Simulation summary

Q: What does HISS give for the (100) surface plane of ZrAgAl (Cmcm) (film thickness 9.3 Å)?
A: The calculated bandgap energy is 0.00 eV.

Task: estimate the GGA-PBEsol result for WGeAs (C2/m).
Answer: calculated bandgap energy 0.00 eV

Q: What does GAM give for Ba4Zn2AgAl (Pmm2)?
A: The calculated bandgap energy is 0.00 eV.

Task: estimate the r²SCAN result for WMo2O6 (P42/mnm).
Answer: calculated bandgap energy 0.00 eV